Crystal  Space group  System  Method  Remark  Result
amorphous SiO2 surface with 4.1 fluorine atoms per square nanometer  -  etch step (*O)SiF3 + FNO(g) → *ONO + SiF4(g) (FNO breaking the last Si-O back bond; once the site has reacted with 2 HF), at the Si atom initially coordinated to three F at 1.56, 1.57 and 1.57 Å and one O at 1.60 Å, breaking the 1.60 Å bond, 1.45 nm² supercell  HSE06-D3(BJ)//r²SCAN+rVV10  one edge is a state of the slab's back; one patch of a glass that a learned potential made; one site of one small amorphous model; the surface is metastable, as it has a lower form  calculated thin-slab bandgap (before the etch step, surface states included) 7.71 eV; E_HOMO − E_vac of the slab before reaction -9.67 eV; slab LUMO energy vs. vacuum before the reaction step -1.96 eV; calculated band gap Eg of the thin slab after reaction (surface states included, any gas-phase product removed) 4.95 eV; position of the slab's highest occupied electronic level after the step and loss of any gaseous product (vacuum level set to zero) -8.48 eV; position of the slab's lowest empty electronic level after the step and loss of any gaseous product (vacuum level set to zero) -3.54 eV
AsGaIn≡As• centre near the interface of Al2O3 on As-terminated In0.5Ga0.5As(001)  -  1.4 Å into the In0.5Ga0.5As from interface 2, the lower As-terminated (001) face of In0.5Ga0.5As against Al2O3, total charge 0, reaction: among the atoms of As-Cl + H2O, a step that breaks As-Cl, Al-O, Al-O and O-H and forms As-O, O-H, O-Al, Al-Cl and Al-O  r²SCAN+rVV10  one path at one site in one model; a more direct path may be much lower; an end point may not be fully relaxed; more than one step, with one saddle converged; not checked against measurements  E(TS) w.r.t. isolated passivated site (q = 0) + gas-phase H2O 0.89 eV
Ge–Si bond oxidation reaction between Ge(OH)3-SiH3 (cluster representation of SiGe) and the aqueous H2O2/HCl system  -  stepwise oxidation mechanism, with 3 additional explicit waters, etchant as a preformed complex at 1 M  PBE0-D3(BJ)/SMD//B3LYP-D4  this method missed its lab check; no saddle was found, so a constrained structure stands in for it  Gibbs energy of the first transition state relative to the separated reactants (Si-O forms, Ge-Si breaks and H transfer, 25 °C) 29.7 kJ/mol; ΔG(separated reactants → Si-O cleavage TS3) at 25 °C 22.0 kJ/mol
single In atom adsorbed at the B step edge (triangular microfacet) of Ir(111)  -  -  transition-state theory on r²SCAN+rVV10  this method missed its lab check on barriers; the program warned about an electronic state  terrace hopping rate per path at 25 °C 5e+10 s⁻¹
wet HF etch of the Si-O bond in SiH(CH3)2-OSiH3, a cluster representing a silylated oxide or low-k film  -  3 additional explicit H₂O, etchant at 1 mol L⁻¹, associative reaction path  ωB97M-V/SMD//B3LYP-D4  this method missed its lab check; in ωB97M-V/SMD it lies below a neighboring minimum, so is no barrier from that side  Gibbs free energy of the first transition state (Si-F bond formation and 2 H transfers) relative to the separated reactants at 25 °C 80.3 kJ/mol
W atom dissolved interstitially in amorphous HfO2  -  net charge +5, Fermi energy at midgap, cell average over ground-state sites  DFT-r2SCAN  not checked against measurements; a learned potential made the glass  solution energy with respect to elemental bulk W 1.32 eV; solution energy relative to an isolated W atom -6.60 eV
the reaction HfBr* + H* → Hf* + HBr* on Si-terminated HfSi(210) (axes b < c < a)  -  -  optB88-vdW//rev-vdW-DF2  the same calculation in rev-vdW-DF2 missed its lab check; no saddle, and the path may rise further  maximum energy along the proposed reaction path, relative to the separately adsorbed reactants 2.66 eV
monoclinic ZrO2  P21/c  interstitial N, net spin 1 μB at charge -2 and 0 μB at charge -3  DD-r²SCAN  one charge is never the lowest (negative U); the carrier changes its orbital on the way; the host also self-traps holes; from an extrapolated curve; such barriers missed their lab check, and real ones can be far lower  hole capture barrier Eb (classical, CCD, initial charge state q = -3) 0.49 eV
diamond cubic silicon  Fd-3m  sulfur–indium complex (S_Si–In_Si), charge-state-specific ground-state geometry  DD-r²SCAN  -  relaxation volume of the defect with charge 0 9.9 Å³; biaxial strain coefficient of the formation energy, (001) plane, tensile strain positive, charge state q = 0 -78 meV/%; minimum ∂E_form/∂ε over orientations, uniaxial tension along [110] with lateral relaxation, charge state 0 -55 meV/%; strain sensitivity of the defect formation energy under [110] uniaxial tensile stress, signed maximum over orientations (q = 0) -18 meV/%
4H-SiC  P63mc  P on Si's site next to a vacancy of C, on the quasi-cubic site of C and the quasi-cubic site of Si, net spin 1 μB at charge +2 and 0 μB at charge +1, in a metastable form at charge +1  HISS  -  mass-weighted lattice relaxation ΔQ between the +2 and +1 charge states 1.22 amu^½ Å; maximum displacement of any atom between the q = +2 and q = +1 geometries 0.11 angstrom
clean anatase TiO2(101) surface  -  ordered monolayer of the carboxylic acid C8H8O2 (R-COOH → RCOO* + H*, R = benzyl, H* on a surface anion), 3.45 molecules/nm², 2 per cell  r²SCAN+rVV10 on rev-vdW-DF2 geometries  this kind of calculation missed its lab check; such changes were mostly too negative  work function shift ΔΦ on coating (vacuum-level step, excluding band bending) -1.14 eV
gallium(III) phosphide  F-43m  Ni_i at the P-terminated core of the Lomer dislocation, Burgers vector 1/2⟨110⟩, line along ⟨110⟩, glide plane (001), core structure: 5/7 ring, one defect per 15.4 Å of line  HSE06 on r²SCAN geometries  the same calculation in r2SCAN missed its lab check in Si; the crystal between the cell's cores is strongly sheared  defect–dislocation binding energy at EF = EV + 0.37 eV, positive for attraction 0.22 eV; defect–dislocation binding energy at EF = EV + 1.59 eV, positive for attraction 1.01 eV